Simulation summary

crystal  system  method  remark  result
free-standing (100) slab of antipolar orthorhombic (Pbca) HfO2 with 6 cation layers  Miller indices referred to a 10.0 × 5.2 × 5.0 Å cell, 2 HCl adsorbed per 26 Å² surface cell on each side  r²SCAN+rVV10  not checked against measurements; the bare film is only metastable  energy change from the bare film (per HCl taken up, negative if favorable) -2.104 eV
a free-standing (001) film of 8 cation layers cut from polar orthorhombic (Pca21) ZrO2  polar axis c, with 1 × (OH⁻ added on the positive face and H⁺ added on the negative face) per 27 Å² cell  one-shot HSE06 on r²SCAN+rVV10 orbitals and geometries  not checked against measurements; rough, as the bare film leaves this phase  energy change from the bare film (per pair of charges put on the faces, taking up H2O, negative if favorable) -0.112 eV
t-Hf0.5Zr0.5O2 (112) slab in vacuum (P42/nmc, 8 cation layers)  indexed with a = 3.6 Å, b = 3.6 Å, c = 5.2 Å, alternating Hf/Zr layers, coverage of 1 NH3 per 37 Å² surface cell on each side  PBEsol on r²SCAN+rVV10 geometries  not checked against measurements; it may have no barrier to the lower form; rough, as the bare film leaves this phase; only metastable  energy change from the bare film (per NH3 taken up, negative if favorable) -1.111 eV